Calculated properties

KNiP in I4/mmm by DFT (PBEsol) -> density 3.17 g/cm³, states at Fermi level 0.52 per eV per atom
TlBS2 in R-3m by r²SCAN+rVV10 -> density 5.66 g/cm³, energy above competing phases -30 meV/atom, cohesive energy 4.26 eV/atom
LiPbO(OH) in P4/nmm by rev-vdW-DF2 -> density 6.76 g/cm³
AsTeI in P3m1 by optB86b-vdW -> density 5.76 g/cm³, energy above competing phases -37 meV/atom
Na3AgSn in R3m by r²SCAN+rVV10 -> density 4.18 g/cm³, cohesive energy 2.15 eV/atom, states at Fermi level 0.214 per eV per atom
Sr2Ca4N3Cl3 in P-3m1 by r2SCAN meta-GGA -> density 3.31 g/cm³, energy above competing phases 16 meV/atom, cohesive energy 4.28 eV/atom
Li6PCl3 in P3m1 by r2SCAN meta-GGA -> density 1.58 g/cm³, energy above competing phases 45 meV/atom, cohesive energy 3.19 eV/atom
LiNiSn in R-3m by DFT (PBEsol) -> density 6.06 g/cm³, states at Fermi level 0.41 per eV per atom